DFT results

BaIn4, (100) slab, about 7 Å thick by DFT (PBEsol) → electron work function 3.86 eV
Ge4SSe3, neutral germanium vacancy (VGe) (next to 2 S and 3 Se) in a sheet, 32-atom cell by DFT (PBE) → electron work function 4.76 eV
tetragonal rutile vanadium dioxide (1 0 0), 6.9 Å film by DFT-LDA (remark: doubtful) → electron work function 5.95 eV; vs observed: VO2 (P21/c): work function = 4.81 eV
PdNiSi (10-10) [P-62m, no. 189], 15.9 Å film by DFT (r2SCAN) → electron work function 4.73 eV